DFT results

At the r²SCAN level, Ga2CO (space group R3m) shows a density of states N(E) averaged over approximately E_F ± 0.2 eV of 0.109 states/eV per atom.
At the r²SCAN level, a film, in (100) orientation, of TiNbO₄ (t_film ≈ 10 Å, surface ∥ parent {110}_tet) shows a density of states N(E) averaged over approximately E_F ± 0.2 eV of 0.376 states/eV per atom.
At the WC level, CuAl (space group R-3m) shows a density of states N(E) averaged over approximately E_F ± 0.2 eV of 0.308 states/eV per atom and a mean carrier speed at the Fermi energy of 9.481 10⁵ m/s.
According to r²SCAN, the (010) surface of TaNbAl6 (space group C2/m) (3.9 Å film) has a density of states N(E) averaged over approximately E_F ± 0.2 eV of 0.793 states/eV per atom.
According to PBE, nickel monoaluminide (NiAl) (space group R3̄m) has a density of states N(E) averaged over approximately E_F ± 0.2 eV of 0.405 states/eV per atom and a mean carrier speed at the Fermi energy of 6.278 10⁵ m/s.
According to LDA (VWN)+SOC, a film, in (110) orientation, of lithium metal (Li) (≈7 Å thick, Li → Ca substitution at the outermost Li sites) has a density of states N(E) averaged over approximately E_F ± 0.2 eV of 1.597 states/eV per atom.
According to PBEsol, a tetragonal chromium monoboride(110) slab (space group I4₁/amd) (film 6.1 angstroms in thickness) (remark: doubtful) has a density of states N(E) averaged over approximately E_F ± 0.2 eV of 0.719 states/eV per atom.
At the LDA level, a film, in (110) orientation, of indium (In) (thickness: approx. 15 Å) shows a density of states N(E) averaged over approximately E_F ± 0.2 eV of 0.449 states/eV per atom.
According to r²SCAN, a film, in (111) orientation, of MnPt₃ (≈9 Å thick, Mn → Ta substitution at the outermost Mn sites) (remark: doubtful) has a density of states N(E) averaged over approximately E_F ± 0.2 eV of 0.755 states/eV per atom.
According to PBEsol, a two-dimensional crystal of ordered FeS₀.₅Se₀.₅ (space group P4mm) (2L) (remark: doubtful) has a density of states N(E) averaged over approximately E_F ± 0.2 eV of 0.623 states/eV per atom.
According to PBE, a film, in (110) orientation, of BeFeNiSi (≈8 Å thick, Be → Mg substitution at the outermost Be sites) has a density of states N(E) averaged over approximately E_F ± 0.2 eV of 0.585 states/eV per atom and a spin polarization ratio near the Fermi energy of -40.86 %.
At the r²SCAN level, a Pd₄Se(001) slab (space group P4̄2₁c) (film 5.6 angstroms in thickness) shows a density of states N(E) averaged over approximately E_F ± 0.2 eV of 0.787 states/eV per atom.